Calculated properties

Within DFT (r2SCAN), Na$_{2}$In$_{2}$Te$_{3}$ (C2/m, no. 12) is found to have a modulus of elasticity in shear of 12 GPa and a Young's modulus (Y) of 31 GPa. L12 TaRh$_{3}$ (Pm$\bar{3}$m, no. 221) was studied in DFT (r2SCAN), where its modulus of elasticity in shear equals 165 GPa and its Young's modulus (Y) equals 416 GPa. Ti$_{2}$Mn$_{2}$GeAs (Pmc2$_{1}$, no. 26) was studied in DFT (r2SCAN), where its modulus of elasticity in shear equals 73 GPa and its Young's modulus (Y) equals 177 GPa. SrMgTe2 (R-3m) was studied in r2SCAN+rVV10, where its modulus of elasticity in shear equals 24 GPa and its Young's modulus (Y) equals 61 GPa.